With r²SCAN, we obtain for tantalum nitride (TaN) (P6₃/mmc) a density of electronic states g(E) within roughly 0.2 eV on either side of the Fermi level of 0.243 states/eV per atom and a ⟨vF⟩ of 4.996 10⁵ m/s. Calculations on the (110) surface of Heusler LiAg₂In (slab thickness = 4.7 Å) with PBE yield a density of electronic states g(E) within roughly 0.2 eV on either side of the Fermi level of 0.605 states/eV per atom. With PBE, we obtain for the (001) surface of Pd (Fm-3m) (5.9 Å film) a density of electronic states g(E) within roughly 0.2 eV on either side of the Fermi level of 2.258 states/eV per atom. Calculations on the (010) surface of HfZrNiP (P2₁/m) (slab thickness = 3.6 Å) with PBE yield a density of electronic states g(E) within roughly 0.2 eV on either side of the Fermi level of 1.169 states/eV per atom. Calculations on the (001) surface of gold (Au) (Fm3̄m) (slab thickness = 4.1 Å) with PBE+SOC yield a density of electronic states g(E) within roughly 0.2 eV on either side of the Fermi level of 0.386 states/eV per atom. Calculations on the (100) surface of AuGa (Pnma) (slab thickness = 9.3 Å) with LDA yield a density of electronic states g(E) within roughly 0.2 eV on either side of the Fermi level of 0.378 states/eV per atom. With LDA, we obtain for the (100) surface of rutile vanadium dioxide (P4₂/mnm) (slab thickness = 4.5 Å) a density of electronic states g(E) within roughly 0.2 eV on either side of the Fermi level of 0.964 states/eV per atom. With PBE, we obtain for the (10-10) surface of delta-AuSn (P63/mmc) (11.5 Å film) a density of electronic states g(E) within roughly 0.2 eV on either side of the Fermi level of 0.528 states/eV per atom. Calculations on the (100) surface of Co₂ZrSi₂ (I4/mmm) (slab thickness = 5.6 Å) with revPBE yield a density of electronic states g(E) within roughly 0.2 eV on either side of the Fermi level of 1.075 states/eV per atom. Calculations on the (100) surface of LaGeSn (I-4m2) (6.5 Å film) with PBE yield a density of electronic states g(E) within roughly 0.2 eV on either side of the Fermi level of 0.615 states/eV per atom. Calculations on a 2D sheet of TaAsBr (R3m) (layer count 4) with LDA yield a density of electronic states g(E) within roughly 0.2 eV on either side of the Fermi level of 0.986 states/eV per atom. With WC, we obtain for a sheet of ZrTe2 (P-3m1) (1 layer) a density of electronic states g(E) within roughly 0.2 eV on either side of the Fermi level of 0.342 states/eV per atom. With PBE, we obtain for the (100) surface of Ni₂GeSi (Pmn2₁) (slab thickness = 6.8 Å) a density of electronic states g(E) within roughly 0.2 eV on either side of the Fermi level of 0.449 states/eV per atom. Calculations on the (010) surface of FeB-type TiSi (Pnma) (3.6 Å film) with RPBE yield a density of electronic states g(E) within roughly 0.2 eV on either side of the Fermi level of 0.807 states/eV per atom. With PW91, we obtain for the (100) surface of HfNbO₄ (Pmmn) (slab thickness = 5.4 Å) a density of electronic states g(E) within roughly 0.2 eV on either side of the Fermi level of 0.312 states/eV per atom. Calculations on the (010) surface of PdNi3Si4 (P21/m) (3.4 Å film) with PBE yield a density of electronic states g(E) within roughly 0.2 eV on either side of the Fermi level of 0.619 states/eV per atom. Calculations on the (110) surface of body-centered cubic tungsten (slab thickness = 6.8 Å) with revPBE yield a density of electronic states g(E) within roughly 0.2 eV on either side of the Fermi level of 0.884 states/eV per atom. Calculations on the (110) surface of L10 IrV (slab thickness = 11.5 Å) with r²SCAN yield a density of electronic states g(E) within roughly 0.2 eV on either side of the Fermi level of 1.033 states/eV per atom. Calculations on CoNi₂Si₆ (Immm) with r²SCAN yield a density of electronic states g(E) within roughly 0.2 eV on either side of the Fermi level of 0.118 states/eV per atom. Calculations on Li (Fm-3m) with PBE yield a density of electronic states g(E) within roughly 0.2 eV on either side of the Fermi level of 0.497 states/eV per atom and a ⟨vF⟩ of 7.979 10⁵ m/s. Calculations on the (010) surface of HfWO₄ (Pmmm) (slab thickness = 17.1 Å) with PBE yield a density of electronic states g(E) within roughly 0.2 eV on either side of the Fermi level of 0.638 states/eV per atom. Calculations on LiAlSi (P4/nmm) with PBE yield a density of electronic states g(E) within roughly 0.2 eV on either side of the Fermi level of 0.160 states/eV per atom. Calculations on a 2D sheet of Y₂C₂IBr (Cm) (1L) with PBE+D3(BJ) yield a density of electronic states g(E) within roughly 0.2 eV on either side of the Fermi level of 0.296 states/eV per atom. With PBE, we obtain for the (001) surface of indium bismuthide (InBi) (P4/nmm) (slab thickness = 9.8 Å) (remark: doubtful) a density of electronic states g(E) within roughly 0.2 eV on either side of the Fermi level of 0.322 states/eV per atom. With LDA, we obtain for the (001) surface of rocksalt tantalum carbide (Fm3̄m) (slab thickness = 17.9 Å) a density of electronic states g(E) within roughly 0.2 eV on either side of the Fermi level of 0.318 states/eV per atom. Calculations on the (112̄0) surface of MgBi (P6̄m2) (slab thickness = 9.1 Å) with LDA yield a density of electronic states g(E) within roughly 0.2 eV on either side of the Fermi level of 0.333 states/eV per atom. Calculations on the (100) surface of lutetium nickel borocarbide (LuNi₂B₂C) (I4/mmm) (slab thickness = 6.9 Å) with PBE yield a density of electronic states g(E) within roughly 0.2 eV on either side of the Fermi level of 0.503 states/eV per atom. With LDA, we obtain for the (100) surface of C49 TiSi2 (Cmcm) (5.3 Å film) a density of electronic states g(E) within roughly 0.2 eV on either side of the Fermi level of 0.823 states/eV per atom. Calculations on the (11-20) surface of HfNbN2 (P-6m2) (9.1 Å film) with PBEsol yield a density of electronic states g(E) within roughly 0.2 eV on either side of the Fermi level of 0.505 states/eV per atom. Calculations on the (100) surface of rutile molybdenum dioxide (P4₂/mnm) (slab thickness = 6.9 Å) with PBEsol yield a density of electronic states g(E) within roughly 0.2 eV on either side of the Fermi level of 0.629 states/eV per atom and a spin polarization near the Fermi level of 14.12 %. With r²SCAN+rVV10, we obtain for a 2D sheet of VNi₃Te₈ (C2/m) (1L) a density of electronic states g(E) within roughly 0.2 eV on either side of the Fermi level of 0.398 states/eV per atom, a spin polarization near the Fermi level of 36.50 % and a largest atomic spin magnetic moment of 1.802 Bohr magnetons. Calculations on the (001) surface of ReTe2 (Pa-3) (13.1 Å film) with PBE yield a density of electronic states g(E) within roughly 0.2 eV on either side of the Fermi level of 0.568 states/eV per atom.